DFT results

Formula; Space group; Functional; Bulk modulus [GPa]
Cu2 Hf1 P2; P-3m1; PET-OMAD-S (machine-learned potential); 139